DFT results

DFT (PBEsol) run on Ta3B2 in P4/mbm, dilute Fe solute finished: heat of solution of Fe = 0.45 eV, heat of solution of Fe at saturation = 0.78 eV, change of volume by one atom of Fe = -6.3 Å³
r2SCAN meta-GGA run on ScHf4N5 in R-3m, dilute Fe solute finished: heat of solution of Fe = 0.77 eV, heat of solution of Fe at saturation = 0.77 eV, change of volume by one atom of Fe = -2.3 Å³
r2SCAN meta-GGA run on V8GaC4 in C2/m, dilute Fe solute finished: heat of solution of Fe = 0.38 eV, heat of solution of Fe at saturation = 0.43 eV, change of volume by one atom of Fe = -1.4 Å³
r2SCAN meta-GGA run on YZrRu2 in P4/mmm, dilute Fe solute finished: heat of solution of Fe = 1.02 eV, heat of solution of Fe at saturation = 1.02 eV, change of volume by one atom of Fe = 1.5 Å³